First-principles data

Formula, Case, Functional, Remark, Result
α-cristobalite SiO2(101) with 4.9 single silanols per nm², "reaction Zr-O-H* + SiH3(NiPr2) → Zr-O-SiH3* + HNiPr2 (next cycle's ligand exchange; following O-H* + ZrCl4 → O-ZrCl3* + HCl and then O-ZrCl3* + H2O → O-ZrCl2(OH)* + HCl and then O-ZrCl2(OH)* + H2O → O-ZrCl(OH)2* + HCl and then O-ZrCl(OH)2* + H2O → O-Zr(OH)3* + HCl; the grafted Zr is bonded to one O and one OH of the surface), 1.63 nm² cell", HSE06-D3(BJ)//r2SCAN+rVV10 with a ωB97M-V cluster correction, not checked against measurements, adsorption energy before reaction (negative if bound) -0.95 eV; reaction energy (from the separated reactants to the separated products) -0.82 eV
monolayer WSe2, "etch step ClF3(g) → ClF2 (near the surface, with no covalent bond to it) + F (on 1 Se), where the ClF2 is held as an anion (ClF3 breaking its Cl-F bond), lateral cell size: 1.51 nm²", RPBE//r2SCAN+rVV10, not checked against measurements, adsorption energy before reaction (negative if bound) -0.01 eV; reaction energy (from the separated reactants to the product) -0.10 eV
bare AlN(10-10), "reaction Ti(NMe2)4 → Ti(NMe2)3* + NMe2* (dissociative adsorption), 0.93 nm² cell", HSE06-D3(BJ)//r2SCAN+rVV10, not checked against measurements, adsorption energy before reaction (negative if bound) -5.11 eV; reaction energy (from the separated reactants to the product) -5.32 eV
β-Si₃N₄(0001) functionalized with 6.0 NH₂ and 6.0 NH per square nanometer, "reaction N-H* + SnMe4 → N-SnMe3* + CH4 (first ligand exchange), computational cell spanning 1.50 nm^2", HSE06-D3(BJ)//r2SCAN+rVV10 with a ωB97M-V cluster correction, not checked against measurements, "adsorption energy before reaction (negative if bound) -0.54 eV; reaction energy (from the separated reactants to the separated products) -0.76 eV; reaction energy (from the separated reactants to the adsorbed products, before desorption) -0.93 eV; desorption energy of the gaseous product 0.16 eV"
Si(100)-2×1 fully terminated by H–Si–Si–H dimers, "reaction Si-H* + W(NtBu)2(NMe2)2 → Si-NMe2* + WH(NtBu)2(NMe2) (ligand's swap with surface hydrogen), computational cell spanning 1.18 nm^2", HSE06-D3(BJ)//r2SCAN+rVV10 with a ωB97M-V cluster correction, not checked against measurements, "adsorption energy before reaction (negative if bound) -0.89 eV; reaction energy (from the separated reactants to the separated products) -0.04 eV; reaction energy (from the separated reactants to the adsorbed products, before desorption) -0.80 eV; desorption energy of the gaseous product 0.77 eV"
β-PbF2(111), "ligand transfer F* + AlCl(CH3)2 → Cl* + AlF(CH3)2, which hands Cl to a top Pb atom (originally bonded to 7 F), 1.35 nm² cell", r2SCAN+rVV10, not checked against measurements, adsorption energy before reaction (negative if bound) -2.37 eV
MgCl₂(101̄4), "ligand transfer Cl* + Hacnac → acnac* + HCl (acnac = 4-iminopent-2-en-2-olate), which hands acnac to a top Mg atom (originally bonded to 5 Cl), in-plane supercell area: 1.56 nm2", HSE06-D3(BJ)//r2SCAN+rVV10, not checked against measurements, "adsorption energy before reaction (negative if bound) -1.51 eV; reaction energy (from the separated reactants to the adsorbed products, before desorption) 0.12 eV; reaction energy (from the separated reactants to the separated products, in the surface's lowest form found) 0.11 eV"
(2×1)-reconstructed Ge(100) carrying one H on every dimer atom, "etch step (*Ge)2(*GeH)GeI + I(g) → (*Ge)2GeI2 + *GeH• (I• breaking the Ge-Ge dimer bond), in-plane supercell area: 1.28 nm2", r2SCAN+rVV10, not checked against measurements; the radical is already chemically bound; without the halogen atom's spin-orbit coupling, adsorption energy before reaction (negative if bound) -0.84 eV